Computed values

Calculations on an O atom (neighbours Zn at 1.88 Å (which has 3 O), In at 2.18 Å (5 O), In at 2.29 Å (6 O), In at 2.36 Å (6 O); 2.85 Å from the defect) at an O vacancy (charge +2; the missing O was bonded to 2 In and 1 Zn; nearest metals In at 2.4 Å, Zn at 2.5 Å, In at 2.6 Å, In at 3.3 Å and In at 3.6 Å) in amorphous In-Ga-Zn-O (In:Ga:Zn = 10:1:1) (spectrum broadened by 1 eV, photon energies calibrated using the experimental ZnO peak) with r2SCAN with a full core hole (remark: not checked against measurements; a learned potential made the glass; the structure isn't a minimum in HSE06; includes a lasting rearrangement of the glass) yield a peak cross-section of the O K-edge absorption (1st of 2 peaks) of 0.87 Mb and a peak cross-section of the O K-edge absorption (2nd of 2 peaks) of 0.90 Mb.

Calculations on a missing As atom near the Al2O3/In0.5Ga0.5As(001) interface, As-terminated on the In0.5Ga0.5As side (1.1 Å into the In0.5Ga0.5As from interface 1, the upper As-terminated (001) face of In0.5Ga0.5As against Al2O3, at a site bonded to 1 Al + 1 Ga + 1 In) with r2SCAN (remark: one site in one model; one charge is only metastable; not converged with the cell's size; a charge may be bound only by the small cell; the same calculation in HSE06 missed its lab check) yield a transition level above valence band of In0.5Ga0.5As (+1/0) of 0.66 eV.